Simulation summary

CuRhGe in P6̄2m, no. 189, Al_Ge defect (next to 6 Cu and 3 Rh), 1 of 9 replaced; r2SCAN; substitution energy -0.47 eV
tantalum diarsenide, (101)-cut slab, ≈10-Å-thick layer; PBEsol; lattice constant a 3.393 Å; lattice constant b 9.144 Å; mean distance to the nearest neighbour 2.659 Å; height between the outermost atoms 8.564 Å
Sc5O2 in P-1; HSE06; density of states within about 0.4 eV of the Fermi level 0.685 states/eV per atom
Nb3AsSe3 in P63/m; PBEsol; density of states within about 0.4 eV of the Fermi level 0.430 states/eV per atom
Ga8SeS7 in Cm; PET-MAD-S 1.6+D3(BJ) (machine-learned potential); formation energy -0.82 eV per atom
HfMoSn₃Se₁₀ in Cm, no. 8, nanosheet, layer count 1; rev-vdW-DF2; work function 5.70 eV
WMo₂S₆ in Cm, no. 8, nanosheet, 2 layers thick; HSE06+D3(BJ); calculated band gap 1.65 eV
(010) Cu₂AsSe₂S surface in Cmc2₁, no. 36, 7.3 Å slab; r2SCAN; surface energy 0.12 J/m²
Y₂Ru₃RhSi₄ in P4̄m2, no. 115, neutral Siᵢ defect, 30-atom cell, μi = μi(pure element); r2SCAN; formation energy 2.77 eV
MgV₄AlC₂ in P6̄m2, no. 187, Pb_Al defect, 1 of 4 replaced; PET-MAD-S 1.6 (machine-learned potential); substitution energy 1.53 eV
L21 NbCo₂Ga, In_Ga defect, 1 of 8 replaced; r2SCAN; lattice constant a 5.952 Å; mean distance from the doped site to its 8 nearest neighbours 2.635 Å; change in volume per atom 1.441 %
Cs2NaTiF6 in Fm-3m, (110) surface, 6.2 Å film; HSE06; magnetic moment 0.10 μB per atom
Ru₃Ga₂Al, (010)-cut slab, approximately 13 Å thick, {110} in cubic notation, with germanium replacing the outermost gallium; PBEsol; work function 4.78 eV
LiSn3BiTe5 in R3m; PET-OMAD-S (machine-learned potential); volume 30.1 Å³ per atom
SrAgAuSnS4 in C2; r2SCAN; mean distance from Ag to its 2 nearest neighbours 2.455 Å
Mo4GaS8 in F-43m; rSCAN; spin polarisation near the Fermi level -33.76 %; largest spin moment on one atom 0.249 μB
(100) LaScP surface in I4/mmm, no. 139, 6.3 Å slab; PET-OMat-S (machine-learned potential); surface energy 0.83 J/m²
Ti₃Ni₄ in R3̄, no. 148, Pt_Ti defect, 1 of 12 replaced; PBEsol; density of states within about 0.4 eV of the Fermi level 0.825 states/eV per atom
BaGa3Al in I4mm; r2SCAN; volume 22.7 Å³ per atom
TaVMo₆ in P4/mmm, no. 123, neutral vanadium-on-Mo antisite defect (site 1 of 3), cell size N_atoms = 32; r2SCAN+SOC; density of states within about 0.4 eV of the Fermi level 0.521 states/eV per atom
HfVS₄ in P3̄m1, no. 164, Ti_V defect, 1 of 6 replaced; r2SCAN+D3(BJ); substitution energy -1.62 eV
Ta3NbNi2Si4 in Cm; RPA@r2SCAN; formation energy -0.63 eV per atom
Ti₂Pt₉Zn in P4/mmm, no. 123, Ir_Pt defect (site 4 of 4), 1 of 18 replaced; PBEsol; density of states within about 0.4 eV of the Fermi level 0.515 states/eV per atom
RhRu₃Ni₂ in Pm, no. 6; r2SCAN (remark: doubtful: a missing or small moment may come from starting with too little spin, or none); volume 12.7 Å³ per atom